{"compound": "orthorhombic Cs2Cu2Cl2IBr", "space_group": "Amm2, #38", "method": "DFT-r2SCAN", "remark": "without LO-TO splitting", "highest zone-center phonon frequency [cm⁻¹]": 242}
{"compound": "orthorhombic In2Au4SbBi", "space_group": "Fmmm, #69", "method": "PET-MAD-S 1.6 (machine-learned potential)", "remark": "without LO-TO splitting", "highest zone-center phonon frequency [cm⁻¹]": 127}
{"compound": "Cu2Co2PtNi", "space_group": "P4/mmm", "method": "DFT-PBEsol", "remark": "without LO-TO splitting", "highest zone-center phonon frequency [cm⁻¹]": 280}
{"compound": "orthorhombic ZrSnO4", "space_group": "Cmmm, #65", "method": "DFT (LDA)", "remark": "without LO-TO splitting", "highest zone-center phonon frequency [cm⁻¹]": 759}
{"compound": "orthorhombic Al4GaN4As", "space_group": "Imm2, #44", "method": "PET-MAD-S 1.6 (machine-learned potential)", "remark": "without LO-TO splitting", "highest zone-center phonon frequency [cm⁻¹]": 738}
{"compound": "Lu2Y2GaN5", "space_group": "R-3m", "method": "DFT-HSE06", "remark": "without LO-TO splitting", "highest zone-center phonon frequency [cm⁻¹]": 616}
{"compound": "orthorhombic CaMgC4", "space_group": "Cmmm, #65", "method": "DFT-r2SCAN", "remark": "without LO-TO splitting", "highest zone-center phonon frequency [cm⁻¹]": 1988}
{"compound": "orthorhombic Ti3Ru", "space_group": "Immm, #71", "system": "+2% biaxial strain in the (001) plane", "method": "DFT-PBEsol", "remark": "without LO-TO splitting", "highest zone-center phonon frequency [cm⁻¹]": 269}
{"compound": "LaCu2Si3", "space_group": "P6/mmm", "method": "HSEsol", "remark": "without LO-TO splitting", "highest zone-center phonon frequency [cm⁻¹]": 357}
{"compound": "Hg2SnSiP4", "space_group": "I-4", "method": "DFT-r2SCAN", "remark": "without LO-TO splitting", "highest zone-center phonon frequency [cm⁻¹]": 450}
{"compound": "trigonal HgSnSe", "space_group": "P3m1, #156", "method": "DFT-HSE06", "remark": "without LO-TO splitting", "highest zone-center phonon frequency [cm⁻¹]": 159}
{"compound": "tetragonal Y2NiZn", "space_group": "P4/mmm, #123", "system": "on the lattice of Y2AuZn", "method": "MACE-MPA-0 (machine-learned potential)", "remark": "without LO-TO splitting", "highest zone-center phonon frequency [cm⁻¹]": 129}
{"compound": "monoclinic AlTaO4", "space_group": "P2/c, #13", "system": "on the lattice of AlVO4", "method": "DFT-PBEsol", "remark": "without LO-TO splitting", "highest zone-center phonon frequency [cm⁻¹]": 962}
{"compound": "hexagonal IrGa", "space_group": "P6_3/mmc, #194", "method": "DFT-r2SCAN", "remark": "without LO-TO splitting", "highest zone-center phonon frequency [cm⁻¹]": 331}
{"compound": "trigonal Hg5MnSe2Te4", "space_group": "P3m1, #156", "method": "MACE-MPA-0 (machine-learned potential)", "remark": "not the ground state; without LO-TO splitting", "highest zone-center phonon frequency [cm⁻¹]": 175}
{"compound": "rhombohedral CsK2Au3Bi2", "space_group": "R-3m, #166", "system": "on the lattice of CsRb2Au3Bi2", "method": "DFT-r2SCAN", "remark": "without LO-TO splitting", "highest zone-center phonon frequency [cm⁻¹]": 153}
{"compound": "tetragonal LaSF", "space_group": "P4/nmm, #129", "method": "DFT-PBEsol", "remark": "without LO-TO splitting", "highest zone-center phonon frequency [cm⁻¹]": 335}
{"compound": "tetragonal NiCuIn4", "space_group": "P4/mmm, #123", "system": "at 1.5 GPa", "method": "PET-MAD-S 1.6 (machine-learned potential)", "remark": "without LO-TO splitting", "highest zone-center phonon frequency [cm⁻¹]": 189}
{"compound": "FeSi2", "space_group": "P4/mmm", "system": "+1% uniaxial strain along [001]", "method": "DFT (LDA)", "remark": "without LO-TO splitting", "highest zone-center phonon frequency [cm⁻¹]": 542}
{"compound": "tetragonal BeMgSi2P4", "space_group": "I-4, #82", "method": "DFT-r2SCAN", "remark": "without LO-TO splitting", "highest zone-center phonon frequency [cm⁻¹]": 519}
{"compound": "monoclinic InSeI", "space_group": "C2/m, #12", "method": "DFT (LDA)", "remark": "doubtful: it relaxed to a cell whose proportions differ from the given one's by over 8%; without LO-TO splitting", "highest zone-center phonon frequency [cm⁻¹]": 220}
{"compound": "tetragonal Hf5Cd", "space_group": "P4/mmm, #123", "system": "+2% uniaxial strain along [100]", "method": "DFT-PBEsol", "remark": "without LO-TO splitting", "highest zone-center phonon frequency [cm⁻¹]": 145}
{"compound": "zinc-blende CdSe", "system": "+3% uniaxial strain along [110], other dimensions held", "method": "DFT-HSE06", "remark": "without LO-TO splitting", "highest zone-center phonon frequency [cm⁻¹]": 155, "measured": "unstrained CdSe (zincblende, F-43m): zone-centre TO phonon = 169 cm⁻¹ (300 K)"}
{"compound": "orthorhombic GaInAsSb", "space_group": "Pmm2, #25", "method": "DFT-PBEsol", "remark": "without LO-TO splitting", "highest zone-center phonon frequency [cm⁻¹]": 221}
{"compound": "cubic CaMgLaGa", "space_group": "F-43m, #216", "method": "DFT-PBEsol", "remark": "without LO-TO splitting", "highest zone-center phonon frequency [cm⁻¹]": 213}
{"compound": "tetragonal AgCuTl2Te4", "space_group": "I-4, #82", "method": "DFT-PBEsol", "remark": "without LO-TO splitting", "highest zone-center phonon frequency [cm⁻¹]": 175}
{"compound": "hexagonal TiB2", "system": "-1.5% uniaxial strain along [11-20]", "method": "CHGNet 0.3.0 (machine-learned potential)", "remark": "without LO-TO splitting", "highest zone-center phonon frequency [cm⁻¹]": 779}
{"compound": "hexagonal NaIrTe2", "space_group": "P6_3/mmc, #194", "system": "+1.5% biaxial strain in the (0001) plane", "method": "DFT-r2SCAN", "remark": "without LO-TO splitting", "highest zone-center phonon frequency [cm⁻¹]": 175}
{"compound": "hexagonal Ca3ZnAl3Ge2", "space_group": "P-62m, #189", "method": "PET-OMat-S (machine-learned potential)", "remark": "without LO-TO splitting", "highest zone-center phonon frequency [cm⁻¹]": 283}
{"compound": "cubic MnIrTe", "space_group": "F-43m, #216", "method": "DFT-PBEsol", "remark": "without LO-TO splitting", "highest zone-center phonon frequency [cm⁻¹]": 186}
{"compound": "monoclinic HfSnGe2O8", "space_group": "C2/m, #12", "method": "PET-OMAD-S (machine-learned potential)", "remark": "without LO-TO splitting", "highest zone-center phonon frequency [cm⁻¹]": 784}
{"compound": "orthorhombic Hf2ZrNbN4", "space_group": "Pmmm, #47", "method": "MACE-MPA-0 (machine-learned potential)", "remark": "without LO-TO splitting", "highest zone-center phonon frequency [cm⁻¹]": 496}